3-atom Ru cluster on the TiN(111) surface terminated with a monolayer of O substituting for the next N layer, lowest-lying isomer found, unreacted with the support / RPBE (remark: the same calculation in r2SCAN+rVV10 missed its lab check; an idealized termination) / average adatom–adatom binding energy per atom of the cluster, isolated-adatom reference (positive = attractive): 0.75 eV / E/atom above the bulk metal: 3.12 eV / mean adsorption energy per atom relative to free atoms (positive = exothermic): 2.86 eV
Au_2/H:Si(100)-(2×1), each dimer atom singly H-capped, lowest-energy motif found, surface reactions not excluded / rev-vdW-DF2 (remark: the same calculation in r2SCAN+rVV10 missed its lab check; it reacts with the surface, and a lower structure may well be missing) / average adatom–adatom binding energy per atom of the cluster, isolated-adatom reference (positive = attractive): 0.36 eV / E/atom above the bulk metal: 0.86 eV / mean adsorption energy per atom relative to free atoms (positive = exothermic): 2.51 eV
Mo_4/α-cristobalite SiO2(101) with 4.9 single Si–OH groups per nm², lowest-lying isomer found, unreacted with the support / r²SCAN+rVV10 (remark: this method missed its lab check; may include a change of the surface itself; rests on an intact structure that is metastable against reacting with the surface; the flat form isn't level) / average adatom–adatom binding energy per atom of the cluster, isolated-adatom reference (positive = attractive): 2.13 eV / detachment energy of one atom to an isolated adatom: 3.83 eV / E/atom above the bulk metal: 3.48 eV / mean adsorption energy per atom relative to free atoms (positive = exothermic): 2.51 eV / energy to split into supported clusters of 2 and 2 atoms: 2.85 eV